Simulation summary

At the r2SCAN level, Ga<sub>5</sub>Co<sub>2</sub> in #194 shows a unscreened plasma energy of free electrons of 2.22 eV, a least unscreened plasma energy over polarisations of 1.81 eV, a lowest plasmon of 15.51 eV, a sunlight absorbed by an opaque piece of 48 %, a daylight through a 10 nm film of 24 % and a width of hyperbolic range of 0.00 eV.
At the r2SCAN level, Rh<sub>2</sub>LaSrO<sub>6</sub> in #31 shows a states at the Fermi level per eV per atom of its element (Sr 4d) of 0.034, a states at the Fermi level per eV per atom of its element (La 5d) of 0.069, a states at the Fermi level per eV per atom of its element (La 4f) of 0.018, a states at the Fermi level per eV per atom of its element (Rh 4d) of 1.09 and a states at the Fermi level per eV per atom of its element (O 2p) of 0.25.
At the r²SCAN+rVV10 shifted to the HSE06 gap level, KTaOBr4 in C2 shows a refractive index at long wavelengths of 2.07, an electronic permittivity of 4.30, a refractive index at 589 nm of 2.19, a birefringence at long wavelengths of 0.146, a birefringence at 589 nm of 0.199 and a Abbe number of 11.
According to r²SCAN+U, double perovskite CoCa<sub>2</sub>TeO<sub>6</sub> has a quadrupole coupling size (Co) of 95.4 MHz, a highest NQR line (Co) of 20.4 MHz, a field gradient Vzz (Te) of -1.28 ×10²¹ V/m² and a field gradient's asymmetry (Te) of 0.53.